Computed values

Within rev-vdW-DF2, CCHCHC/Ru(10-11) is found to have a Bader net charge Q_ads of -1.11 e, a ΔWF on adsorption, 0.93 nm² per adsorbate of -0.50 eV and a maximum harmonic vibrational wavenumber of the adsorbate of 3050 cm⁻¹.